- rhombohedral Tl₂PbOsO₆ (R3̄): r2SCAN with spin–orbit coupling valence-band spin splitting Δv 0.00 meV, valence-band spin-splitting coefficient α 0.00 eV Å, split-off gap in the conduction band 0.37 eV, energy separation of the spin-split conduction bands 0.00 meV, conduction-band spin-splitting coefficient α 0.00 eV Å
- monoclinic C₄H₆CuN₆Na₂O₄ (P2/c): r2SCAN+rVV10 magnitude of the Cu quadrupole coupling constant 42.3 MHz, highest ν_NQR(Cu) 21.2 MHz
- KTlZnF4 (I4mm): HSE06 hybrid DFT calculated VBM–CBM gap 5.21 eV
- cubic Ta₆CrAl (Pm3̄): r2SCAN meta-GGA ε′(633 nm) -11, absorptive part ε2 of the complex permittivity for 633 nm light 34
- Sr2YbS3 (P-3m1): r2SCAN+rVV10 ε′(633 nm) 4.3, absorptive part ε2 of the complex permittivity for 633 nm light 1.3
- orthorhombic K₄AtBr₃ (Cmmm): r2SCAN+rVV10 Vzz(At) -4.81 ×10²¹ V/m², At-site field-gradient asymmetry parameter 0.97
- MnIn6Cl8 (R-3): r2SCAN+U+rVV10 me* 1.60 m0
- monoclinic CsCoScF₆ (C2/m): r2SCAN+U shifted to the HSE06 gap direct-transition absorption onset at α = 1 × 10⁴ cm⁻¹ 6.00 eV, calculated absorption onset relative to the band gap 0.90 eV, direct-transition absorption onset at α = 10 × 10⁴ cm⁻¹ 7.32 eV, linear absorption coefficient (direct transitions, 589 nm) 0.00 per μm, ideal solar cell efficiency η (thickness L = 0.5 μm, direct absorption) 0.0 %
- Tutton salt Cs₂Co(SO₄)₂·6H₂O: r2SCAN+U shifted to the HSE06 gap principal refractive index at 589 nm (34° from a) 1.53, index of refraction along b at a wavelength of 589 nm 1.54, 589 nm refractive index for polarization 17° off the c-axis 1.54 [experiment: refractive index = 1.5132 (at 589 nm, greatest principal value, 298 K)]
- hexagonal Sc₄GaSiC₂ (P6̄m2): r2SCAN meta-GGA width of the photon-energy range with hyperbolic dispersion 0.57 eV, mean imaginary dielectric constant ε₂ due to interband transitions at wavelengths of 800 to 2500 nm 15
- CdMnCl6 (R-3m): r2SCAN+U+rVV10 shifted to the HSE06 gap refractive index for 589 nm light polarised normal to the c axis 2.12, nc(589 nm) 2.07
- LiMnFeO4 (Imma): r2SCAN+U me* along a 0.92 m0, effective electron mass in the c direction 1.4 m0, electron effective mass along b 1.6 m0
- triclinic C₁₆H₁₄N₂O₄ (P1̄): r2SCAN+rVV10 average QTAIM charge of C 0.33 e, average QTAIM charge of H 0.17 e, average QTAIM charge of O -1.25 e, average QTAIM charge of N -1.34 e
- orthorhombic Ti₂Fe₂Zn (Immm): r2SCAN meta-GGA color coordinate L* 78, a* 0.00, yellowness (b*) 0.00, metric chroma C*ab 0.00
- monoclinic CoRh₂IrO₈ (P2/m): r2SCAN+U absorption cross section per particle volume (C_abs/V) for a small sphere immersed in water, 400 to 700 nm 13 μm²/μm³, absorption cross section per particle volume (C_abs/V) for a small sphere immersed in water, 700 to 1350 nm 13 μm²/μm³
- trigonal Mg₆IrPt₂ (P3̄m1): r2SCAN meta-GGA Ir-5d N(EF) per eV per Ir atom 0.45, Pt-5d N(EF) per eV per Pt atom 0.21
- triclinic Ni₃Mo₂O₈(SeO₃) (P1̄): r2SCAN+U Curie–Weiss temperature 10 K
- orthorhombic NiPtGe₂ (Pmn2₁): r2SCAN meta-GGA free-carrier plasma frequency 4.47 eV, root-mean-square Fermi velocity 6.32 ×10⁵ m/s, resistivity–mean free path product (ρλ) 16.4 ×10⁻¹⁶ Ω m², plasma frequency along the direction where it is lowest 4.22 eV, ħω_p (max) 4.67 eV, ρ × λ (best axis) 14.7 ×10⁻¹⁶ Ω m²
- tetragonal BaSr₂CaNi (P4/mmm): r2SCAN meta-GGA absorption cross section per particle volume (C_abs/V) for a small sphere immersed in water, 400 to 700 nm 39 μm²/μm³, absorption cross section per particle volume (C_abs/V) for a small sphere immersed in water, 700 to 1350 nm 8.9 μm²/μm³
- cubic ZrCuAgAl (F4̄3m): r2SCAN meta-GGA ε′(633 nm) -0.41, absorptive part ε2 of the complex permittivity for 633 nm light 16
- Tl2LaHoS4 (P2/m): r2SCAN+rVV10 (remark: 4f levels left out) energy above hull (E_hull) 20 meV/atom, density 6.44 g cm⁻³, formation energy with SOC -1.691 eV per atom
- monoclinic LaTiSi₂O₇ (C2): r2SCAN+U Curie temperature 1.5 K, TMF 2.1 K, Curie–Weiss temperature 2.1 K, magnon bandwidth W 1.7 meV, spin wave stiffness parameter Dsw 5.1 meV Å², magnetic exchange stiffness (Aex) 0.02 pJ/m
- tetragonal ordered BaGa₀.₅Al₃.₅ (P4̄m2): r2SCAN meta-GGA ε2^inter(3 eV) 17, ε2^inter(5 eV) 4.3
- V3OF11 (Pc): r2SCAN+U+rVV10 calculated VBM–CBM gap 1.98 eV
- orthorhombic Sc₂ZrCoCu₂Al₃ (Amm2): r2SCAN meta-GGA K0 115 GPa
- Sb2TeS2 (R-3m): r2SCAN+rVV10 formation energy -0.15 eV per atom
- orthorhombic ordered Hf₀.₅Zr₀.₁₂₅Ti₀.₃₇₅ (Pmm2): r2SCAN meta-GGA average QTAIM charge of Hf 0.11 e, average QTAIM charge of Zr -0.33 e, average QTAIM charge of Ti -0.03 e
- monoclinic SrAlSn₂ (P2₁/m): r2SCAN meta-GGA free-carrier plasma frequency 4.29 eV, root-mean-square Fermi velocity 9.94 ×10⁵ m/s, resistivity–mean free path product (ρλ) 30.9 ×10⁻¹⁶ Ω m², plasma frequency along the direction where it is lowest 1.21 eV, ħω_p (max) 6.05 eV, ρ × λ (best axis) 16.9 ×10⁻¹⁶ Ω m²
- trigonal HgFe₂Br₆Cl₂ (P3̄): r2SCAN+U+rVV10 energy above hull (E_hull) 86 meV/atom, density 4.01 g cm⁻³, formation energy with SOC -0.632 eV per atom
- La2Ir4GaGe3 (P-4m2): r2SCAN meta-GGA ρλ along the worst axis 29.1 ×10⁻¹⁶ Ω m²
- monoclinic Th₂OsInPb (P2₁/m): r2SCAN meta-GGA Th 6d orbital occupancy per atom 2.7, centre of gravity of the occupied Th 6d states with respect to the Fermi energy -2.24 eV, Th 5f orbital occupancy per atom 0.5, centre of gravity of the occupied Th 5f states with respect to the Fermi energy -1.79 eV, Os 5d orbital occupancy per atom 7.0, centre of gravity of the occupied Os 5d states with respect to the Fermi energy -2.39 eV
- Sr2Ag4Ga3Sn (P-4m2): r2SCAN meta-GGA DOS at EF 0.41 per eV per atom